First-principles data

We ran SevenNet-l3i5 (machine-learned potential) on a (101̄0)-oriented surface of hexagonal silver chloride (AgCl) in P6₃mc (film 10.9 angstroms in thickness) and found that its surface energy σ is 0.1 J/m^2.

We ran vdW-DF-cx on monoclinic ordered GeS₀.₅Se₀.₅ in P2₁/m and found that its formation enthalpy is -0.4 eV/atom.

When orthorhombic Ga₃P₂Sb in Imm2 is calculated with RPBE, the cell volume per atom is 25 Å3/atom.

We ran PBEsol on Zr at the Ta position (Zr_Ta) in γ′-TaCo₃ (substituted fraction x = 1/8) and found that its electronic DOS in a window of about ±0.4 eV centered on the Fermi energy is 1.111 states/eV per atom.

When a neutral missing Pt atom (v_Pt) (site 1 of 2) in orthorhombic LaYPt₄Si₄ in Cmmm (30-atom supercell, referenced to the pure elements) is calculated with PBE (remark: doubtful: it includes the strain energy of another functional's geometry), the formation energy E_f is 2.9 eV.

When P at the N position (P_N) in a sheet of Y₂BNBr₂ (substituted fraction x = 1/4) is calculated with PBE, the electronic DOS in a window of about ±0.4 eV centered on the Fermi energy is 0.220 states/eV per atom.

We ran PBE on a MnP-type nickel monosilicide(001) slab (film 5.6 angstroms in thickness) and found that its mean nearest-neighbour (NN) spacing is 2.257 Å, its z_max − z_min of the slab's atomic positions is 4.223 Å and its minimum atomic pair distance r_min is 2.242 Å.

We ran PBE on a neutral missing F atom (v_F) in tetragonal lithium fluoride (LiF) in I4/mmm ((001)-oriented, in-plane biaxial strain of +0.5%, supercell size 32 atoms) and found that its average outward relaxation of the first-neighbor shell around the defect is 0.039 Å and its maximum atomic displacement in the host lattice is 0.041 Å.

We ran PBEsol on Ta at the Hf position (Ta_Hf) in tetragonal ordered SrHf₀.₅Ti₀.₅O₃ in I4/m (substituted fraction x = 1/4) and found that its length of lattice vector a is 5.596 Å, its lattice parameter c is 8.028 Å, its mean dopant-site bond length (CN = 6) is 1.993 Å and its change in average atomic volume is -0.341 %.

We ran MACE-MPA-0 (machine-learned potential) on monoclinic HfTi₂ in C2/m and found that its cell volume per atom is 19 Å3/atom.

When monoclinic Na₄Li₂ZnGa₂ in Cm is calculated with PET-OMat-S (machine-learned potential), the formation enthalpy is 0.0 eV/atom.

In experiments on Hf0.5Ti0.5O2 (orthorhombic, Pbcn), the optical gap is 3.42 eV (film, as deposited, indirect allowed transition, XPS Hf:Ti 0.48:0.52, optical absorption). We ran HSE06 on orthorhombic ordered Hf₀.₅Ti₀.₅O₂ in Pmc2₁ and found that its calculated largest spacing between adjacent energy levels near the Fermi level is 4.322 eV and its calculated energy gap between occupied and unoccupied states is 4.322 eV.